1. Ni2IrInB (nickel iridium indium boride) in No. 123: DFT (r2SCAN) compression modulus 197 GPa
2. CoV5(PO4)6 in No. 1: r2SCAN+U compression modulus 139 GPa
3. La3RhGa3Ge2 (lanthanum rhodium gallium germanide) in No. 189: DFT (r2SCAN) compression modulus 73 GPa
4. K3PdH5 (potassium palladium hydride) in No. 127: DFT (r2SCAN) compression modulus 19 GPa
5. CuPt2S4 (copper platinum sulfide) in No. 10: DFT (r2SCAN) compression modulus 101 GPa
6. Ca2La3N4 in C2/m: DFT (r2SCAN) compression modulus 82 GPa
7. Tc3P (technetium phosphide) in No. 121: DFT (r2SCAN) compression modulus 273 GPa
8. intermetallic NbCuZnGa in No. 47: DFT (r2SCAN) compression modulus 150 GPa
9. CaAlF6 (calcium aluminum fluoride) in No. 225: DFT (r2SCAN) compression modulus 62 GPa
10. Sc5TaRh6 in Cmmm: DFT (r2SCAN) compression modulus 154 GPa
11. BaB4O6F2 in No. 9: DFT (r2SCAN) compression modulus 37 GPa
12. La4SnTe2Se in P2/m: r2SCAN+rVV10 compression modulus 59 GPa